A Co interstitial defect next to a substitutional Ge dopant in Si-I (charge +1, spin 1, about C2v symmetry, nucleus: Si with 3 Si at 2.35 to 2.39 Å, 1 Ge at 2.43 Å and 1 Co at 2.44 Å, 2.44 Å from the atom with the most spin, mean of 2 alike) was studied in DD-PBE0 on HSE06 geometries, where its Voronoi spin population of the atom equals 0.042 electrons.